Calculated properties

Calculations on a C atom (bonded to 3 H and N; one of 8 alike) of intact adsorbed Hf(NMe2)4 on bare Mo(110) (coverage 0.89 per nm²) with r2SCAN on r2SCAN+rVV10 geometries yield a ground-state Bader charge of C of 0.36 e and a max–min spread in initial-state C 1s chemical shifts among like atoms of 0.51 eV.
With r2SCAN on r2SCAN+rVV10 geometries, we obtain for a C atom (bonded to 3 H and N; one of 2 alike) of gaseous N,N-dimethylpropylamine (NMe2Pr) (molecule in isolation) a ground-state Bader charge of C of 0.36 e and a Bader charge of C with the core hole (hole charge included) of -0.74 e.
With r2SCAN on r2SCAN+rVV10 geometries, we obtain for a C atom (bonded to 3 F and C; C-F 1.34 to 1.35 Å, C-C 1.53 Å) of intact adsorbed hexafluoroacetylacetone (enol) on (0001) surface of β-Si₃N₄ with NH₂ and NH coverages of 6.0 and 6.0 nm⁻² (at a coverage of 0.67/nm²) (remark: at best metastable, as a reacted form is lower) a ground-state Bader charge of C of 1.78 e.
With r2SCAN on r2SCAN+rVV10 geometries, we obtain for a C atom (bonded to 3 H and C; one of 2 alike) of intact adsorbed AlMe2(OiPr) on α-cristobalite SiO2(101) with 2.4 OSiMe3 and 2.4 OH per nm² (coverage 0.61 per nm²) (remark: one of several forms of this termination) a ground-state Bader charge of C of 0.01 e, a Bader charge of C with the core hole (hole charge included) of -1.10 e, a core-hole-induced increase in the adsorbate's Bader electron count (overestimates CT) of 0.07 and a max–min spread in initial-state C 1s chemical shifts among like atoms of 0.07 eV.
With r2SCAN on r2SCAN+rVV10 geometries, we obtain for a C atom (bonded to F and 2 C, and to Ru of the surface; C-F 1.38 Å, C-C 1.47 to 1.50 Å, C-surface Ru 2.15 Å) of intact adsorbed hexafluorobutadiene on bare Ru(0001) slab (at a coverage of 0.99/nm²) a ground-state Bader charge of C of 0.51 e, a Bader charge of C with the core hole (hole charge included) of -0.43 e and a core-hole-induced increase in the adsorbate's Bader electron count (overestimates CT) of 0.91.
Calculations on a C atom (bonded to 3 C) of intact adsorbed Pt(MeCp)Me3 on adsorbate-free Si(100) with buckled Si-Si dimers in a p(2×2) arrangement (at a coverage of 0.85/nm²) with r2SCAN on r2SCAN+rVV10 geometries (remark: partly dissociated, with a bond stretched by over 18%; at best metastable, as a reacted form is lower) yield a ground-state Bader charge of C of -0.09 e.
With r2SCAN on r2SCAN+rVV10 geometries, we obtain for a C atom (bonded to 3 C and Ru; one of 2 alike) of intact adsorbed tricarbonyl(2,3-dimethylbutadiene)ruthenium on HfO₂(1̄11) (monoclinic, hydroxylated, 2.3 terminal OH nm⁻² + 2.3 bridging OH nm⁻²) (at a coverage of 0.76/nm²) a ground-state Bader charge of C of -0.12 e, a Bader charge of C with the core hole (hole charge included) of -1.20 e and a core-hole-induced increase in the adsorbate's Bader electron count (overestimates CT) of 0.07.
Calculations on a C atom (in C3H9Si; bonded to 3 H and Si; C-Si 1.92 Å) of reacted SiMe3(NHSiMe3) (split into C3H10NSi (on Ta) and C3H9Si (on Ta)) on bare cubic TaN(100), distorted (coverage 0.65 per nm²) with r2SCAN on r2SCAN+rVV10 geometries (remark: the thin slab distorts; the surface is metastable, as it has a lower form; other products may be lower) yield a ground-state Bader charge of C of -0.65 e, a Bader charge of C with the core hole (hole charge included) of -1.39 e and a core-hole-induced increase in the adsorbate's Bader electron count (overestimates CT) of 0.49.
Calculations on a C atom (in C12H13Ru; bonded to 2 H and 2 C; one of 2 alike) of reacted (benzene)(1,3-cyclohexadiene)ruthenium (split into C12H13Ru (on Al and Ru) and H (on Ru)) on bare RuAl (110) substrate (at a coverage of 1.00/nm²) with r2SCAN on r2SCAN+rVV10 geometries (remark: other products may be lower) yield a ground-state Bader charge of C of 0.09 e.
Calculations on a C atom (bonded to H and 2 C, and to Ir of the surface; C-C 1.49 to 1.54 Å, C-surface Ir 2.10 Å) of intact adsorbed pyrrole on Ir(111), with a quarter layer of O in fcc hollows (2×2) (coverage 0.98 per nm²) with r2SCAN on r2SCAN+rVV10 geometries (remark: a bond of the surface opens) yield a ground-state Bader charge of C of -0.10 e, a Bader charge of C with the core hole (hole charge included) of -1.02 e and a core-hole-induced increase in the adsorbate's Bader electron count (overestimates CT) of 0.85.
Calculations on a C atom (in C10H24MoN3; bonded to N and 3 C; one of 2 alike) of the adsorbed product of the step O-H* + Mo(NtBu)2(NMe2)2 → O-Mo(NtBu)2(NMe2)* + HNMe2 on hydroxylated α-Al2O3(0001), with 15.3 bridging OH per nm² (coverage 0.73 per nm²) with r2SCAN on r2SCAN+rVV10 geometries (remark: the product may have lower forms) yield a ground-state Bader charge of C of 0.47 e, a Bader charge of C with the core hole (hole charge included) of -0.66 e, a core-hole-induced increase in the adsorbate's Bader electron count (overestimates CT) of 0.14 and a max–min spread in initial-state C 1s chemical shifts among like atoms of 0.07 eV.
With r2SCAN on r2SCAN+rVV10 geometries, we obtain for a C atom (bonded to 3 H and In; C-In 2.16 Å) of intact adsorbed (3-dimethylaminopropyl)dimethylindium on bare amorphous InGaZnO₄ substrate (at a coverage of 0.86/nm²) (remark: one small patch, and a learned potential made the glass; partly dissociated, with a bond stretched by over 18%; at best metastable, as a reacted form is lower) a ground-state Bader charge of C of -0.40 e, a Bader charge of C with the core hole (hole charge included) of -1.22 e and a core-hole-induced increase in the adsorbate's Bader electron count (overestimates CT) of 0.12.
With r2SCAN on r2SCAN+rVV10 geometries, we obtain for a C atom (in C5O5W; bonded to O and W, and to 3 W of the surface; C-O 1.29 Å, C-W 2.12 Å, C-surface W 2.22 to 2.43 Å) of reacted W(CO)6 (split into C5O5W (on W) and CO (on W)) on bare W(110) slab (at a coverage of 0.88/nm²) (remark: other products may be lower) a ground-state Bader charge of C of -0.08 e, a Bader charge of C with the core hole (hole charge included) of -0.67 e and a core-hole-induced increase in the adsorbate's Bader electron count (overestimates CT) of 1.09.
With r2SCAN on r2SCAN+rVV10 geometries, we obtain for a C atom (in C6H5S; bonded to 2 C and S, and to Co of the surface) of reacted PhSH (split into C6H5S (on Co) and H (on Co)) on bare Co(0001) slab (at a coverage of 1.19/nm²) (remark: other products may be lower) a ground-state Bader charge of C of -0.25 e, a Bader charge of C with the core hole (hole charge included) of -1.26 e and a core-hole-induced increase in the adsorbate's Bader electron count (overestimates CT) of 0.92.
With r2SCAN on r2SCAN+rVV10 geometries, we obtain for a C atom (bonded to 3 H and N; one of 4 alike) of intact adsorbed Zr(NEtMe)4 on adsorbate-free (111) surface of CoSi₂ with Si/Co/Si as its top three atomic layers (at a coverage of 0.91/nm²) a ground-state Bader charge of C of 0.27 e, a Bader charge of C with the core hole (hole charge included) of -0.82 e, a core-hole-induced increase in the adsorbate's Bader electron count (overestimates CT) of 0.52 and a max–min spread in initial-state C 1s chemical shifts among like atoms of 0.13 eV.